| crystal | space group | system | functional | remark | result |
|---|---|---|---|---|---|
| β-Si3N4 | P63/m | Ga on Si's site, neutral, 1 unpaired electron, 1e20 defects/cm³ | r2SCAN + T-matrix and Boltzmann transport | this method missed its lab check; leaves out scattering by the defect's spin or reorientation; this method makes the pure crystal's conductivity far too high; sensitive to a small gap between the defect's levels | average mass-only phonon-defect scattering rate at 2 THz 0.32 ns⁻¹; average mass-only phonon-defect scattering rate at 3 THz 2.5 ns⁻¹; average mass-only phonon-defect scattering rate at 4 THz 7.7 ns⁻¹; average mass-only phonon-defect scattering rate at 6 THz 75 ns⁻¹; average mass-only phonon-defect scattering rate at 8 THz 72 ns⁻¹; average mass-only phonon-defect scattering rate at 12 THz 48 ns⁻¹ |
| 4H-SiC | - | Cu_Si, 4H, Si(h) site, q = -2, S = 1/2, n_def = 1×10²⁰ cm⁻³, no phonon-carrier scattering | HSE06 (partly with r2SCAN force constants) + T-matrix and Boltzmann transport | the same calculation in r2SCAN missed its lab check on dopants that give free carriers; leaves out scattering by the defect's spin or reorientation; rough, as its electronic state depends on the k-points | average mass-only phonon-defect scattering rate at 2 THz 0.13 ns⁻¹; average mass-only phonon-defect scattering rate at 3 THz 0.76 ns⁻¹; average mass-only phonon-defect scattering rate at 4 THz 3.2 ns⁻¹; average mass-only phonon-defect scattering rate at 6 THz 47 ns⁻¹; average mass-only phonon-defect scattering rate at 8 THz 120 ns⁻¹; average mass-only phonon-defect scattering rate at 12 THz 52 ns⁻¹ |
| cubic AlSb | - | C_Al, 1E20 defects/cc, defect charge -1, free-carrier scattering off | r2SCAN + T-matrix and Boltzmann transport | this method missed its lab check on dopants that give free carriers | average mass-only phonon-defect scattering rate at 0.5 THz 0.0010 ns⁻¹; average mass-only phonon-defect scattering rate at 1 THz 0.019 ns⁻¹; average mass-only phonon-defect scattering rate at 1.5 THz 0.18 ns⁻¹; average mass-only phonon-defect scattering rate at 2 THz 0.98 ns⁻¹; average mass-only phonon-defect scattering rate at 3 THz 1.6 ns⁻¹ |
| β-Ga2O3 | C2/m | Pd on Ga's site, octahedral Ga site, charge +1, no free-carrier scattering, 1e20 defects/cm³ | r2SCAN + T-matrix and Boltzmann transport | this method missed its lab check on dopants that give free carriers; the longest shear waves are probably too slow | average mass-only phonon-defect scattering rate at 1 THz 0.024 ns⁻¹ |